Calculated properties

Within r2SCAN+rVV10, AsP₃ [R3m, #160] is found to have an effective mass of conduction electrons within the a–b plane of 0.22 m₀ and an effective mass of electrons along the crystallographic c axis of 0.74 m₀.
Within r2SCAN+U, Mn₃FeSn₂(PO₄)₆ [P1, #1] is found to have a shortest P–O bond length of 1.49 angstrom, a shortest Fe–O bond length of 1.90 angstrom, a shortest Mn–O bond length of 1.90 angstrom and a shortest Sn–O bond length of 2.06 angstrom.
Ti₃FeRh₂ [Cmmm, #65] was studied in DFT-r2SCAN, where its principal EFG component V_zz at the Fe site equals -2.23 ×10²¹ V/m², its electric field gradient asymmetry η at the iron nucleus equals 0.13, its principal EFG component V_zz at the Rh site equals 1.68 ×10²¹ V/m² and its electric field gradient asymmetry η at the rhodium nucleus equals 0.70.
Ni₉InSi₂ [P4/mmm, #123] was studied in DFT-r2SCAN, where its lightness (L*) equals 86, its CIELAB a* (+ red, − green) equals -2, its CIELAB yellow-blue coordinate b* equals 7 and its chroma C* equals 7.
Hf₂Cu₂Zn₁₅ [R3̄m, #166] was studied in DFT-r2SCAN, where its PDOS(E_F) of hafnium 5d orbitals per eV per atom of Hf equals 0.95, its PDOS(E_F) of copper 3d orbitals per eV per atom of Cu equals 0.064 and its PDOS(E_F) of zinc 3d orbitals per eV per atom of Zn equals 0.007.
Within DFT-r2SCAN, BaIrIn₃ [Pm3̄m, #221] is found to have a compression modulus of 70 GPa.
Within DFT-r2SCAN, Sc4Ru2PdGa [R-3m] is found to have an electron occupation of the 3d subshell per scandium atom of 1.8, a mean energy of the filled scandium 3d states measured from the Fermi level of -2.14 eV, an electron occupation of the 4d subshell per ruthenium atom of 7.5, a mean energy of the filled ruthenium 4d states measured from the Fermi level of -2.04 eV, an electron occupation of the 4d subshell per palladium atom of 9.2 and a mean energy of the filled palladium 4d states measured from the Fermi level of -3.92 eV.
Within DFT-r2SCAN, NiRh₂Te₄ [C2/m, #12] is found to have an average QTAIM atomic volume of Ni of 12.3 Å^3, an average QTAIM atomic volume of Rh of 17.5 Å^3 and an average QTAIM atomic volume of Te of 26.1 Å^3.